HBr adsorbed on hydroxylated monoclinic HfO$_{2}$($\bar{1}$11), with 2.3 terminal OH, 2.3 bridging OH and 2.3 H$_{2}$O per nm², coverage 0.76 per nm², reacted: split into Br (on Hf) and H (on O), 1 Br-H bond opened by rev-vdW-DF2//r2SCAN+rVV10 (remark: not checked against measurements; other products may be lower) -> adsorption energy of the reacted state relative to the gas-phase molecule (negative if exothermic) -1.45 eV